First-principles data

crystal	symmetry	system	functional	remark	substitution energy [eV]
MnBiO4	Cmmm	Mg substituting for Mn, substitution level 1/4	OFR2	doubtful: it includes the strain energy of another functional's geometry	-0.85
A15 trimolybdenum silicide	-	Zn substituting for Mo, substitution level 1/24	HSE	-	2.00
SrZn3Sb3	R-3	Pb substituting for Sb, substitution level 1/12	GGA-PBEsol	-	0.82
CaPtSi	P213	Ga substituting for Si, substitution level 1/16	MACE-MPA-0 (machine-learned potential)	-	0.50
cadmium indium selenide	I41/amd	Sn substituting for In, substitution level 1/8	GGA-PBEsol	-	0.63
SrPt2B	P3212	Cl substituting for B, 1 in 9	HSE	-	0.45
HfPt3Se6Te2	P3m1	P substituting for Se (site 2 of 6), 1 in 18	BEEF-vdW	doubtful: it includes the strain energy of another functional's geometry	0.74
LaZn3N3	P63/mmc	Ga substituting for Zn (4-fold site), substitution level 1/18	mBEEF	doubtful: it includes the strain energy of another functional's geometry	0.41
ThSiSe	I4/mmm	In substituting for Si, substitution level 1/10	r2SCAN+rVV10	doubtful	0.45
RhIn5	Pmma	Tl substituting for In (site 2 of 4), substitution level 1/20	vdW-DF-cx	doubtful: it includes the strain energy of another functional's geometry	0.11
UAu2Al2	Cmme	La substituting for U, 1 in 6	DFT-LDA	not the ground state; doubtful: it includes the strain energy of another functional's geometry	-2.72
Pb6S5Se	Pmmm	As substituting for S (site 3 of 3), substitution level 1/10	MACE-MPA-0 (machine-learned potential)	-	1.29
Mg3Cd3S2Se4	P3m1	Cl substituting for S (next to 4 Mg), 1 in 8	GAM	doubtful: it includes the strain energy of another functional's geometry	0.72
SrCu2Al3	Cmcm	Si substituting for Al (7-fold site), 1 in 12	PET-MAD-S 1.6 (machine-learned potential)	-	0.14
Ag4Zn5	I4/mmm	Au substituting for Zn (next to 4 Ag and 8 Zn), substitution level 1/15	GGA-PBEsol	-	-0.22
TaNb5As2P4	P1	W substituting for Ta, substitution level 1/4	GGA-PBEsol	-	1.01